Simulation summary

PdCoTiZr in P4mm, No. 99 by HISS -> calculated band gap Eg 0.00 eV
Zr3Si2 in P4/mbm, No. 127 by vdW-DF-cx -> calculated band gap Eg 0.00 eV
(100)-oriented Mg2BaAs2 surface in I4/mmm, No. 139, 12.9 Å film by DFT (LDA) -> calculated band gap Eg 0.37 eV
Ni3FeMn4Ge4 in Imm2, No. 44 by hybrid DFT (HSE06) -> calculated band gap Eg 0.00 eV
Al2Cu2NiPtTa2 in P-4m2, No. 115 by HSEsol -> calculated band gap Eg 0.00 eV
Y3Pt2AuZn3, (10-10) film, about 13 Å thick by hybrid DFT (HSE06) -> calculated band gap Eg 0.00 eV
Cu3SbS4 in Fmm2 by hybrid DFT (HSE06) (remark: doubtful) -> calculated band gap Eg 0.49 eV [lab value: Cu3SbS4 (famatinite, I-42m): band gap = 0.74 eV (298 K)]
BeAg2SnSe4 in I-4, (100) surface, 14.7 Å film by hybrid DFT (HSE06) -> calculated band gap Eg 0.00 eV